Calculated properties

| Crystal | Space group | Case | Theory | Remark | Result |
|---|---|---|---|---|---|
| RhSb3Se8 | R-3m | - | r²SCAN+D3(BJ) | - | ρ 6.122 g/cm³; mean nearest-neighbor separation 2.609 angstrom; cell length a 7.564 angstrom; c lattice constant 18.06 angstrom; mean Se–neighbor distance (3 nearest neighbors) 2.680 angstrom |
| MoSi2-type PdTi2 | - | germanium substitutional on titanium, 1 in 18 | DFT-PBEsol | - | average DOS within approximately ±0.4 eV of the Fermi level 0.802 states/eV per atom |
| As4Ga3In4P3 | Cm | zinc substitutional on indium (next to 3 As and 1 P), 1 in 12 | DFT (r2SCAN) | doubtful | calculated largest gap near EF 0.227 eV |
| Ge3SSe2SnTe | Pm | - | hybrid DFT (HSE06) | doubtful: it includes the strain energy of another functional's geometry | SnGe3STe3–SnGe3SSe3 mixing energy (Pm endmembers as reference) -2.543 meV per atom |